At the an independent-particle absorption spectrum with spin-orbit coupling (r2SCAN, with HSE06's shift) level, Ga5As5H5IBr4 in Cm (gap: HSE06, wavelength: 589, thickness: 500) shows a theoretical absorption onset offset E_onset − Eg including SOC of 0.35 eV, a refractive index at 589 nm including spin-orbit coupling of 2.61 and an optical birefringence at λ = 589 nm with spin-orbit interaction of 0.461.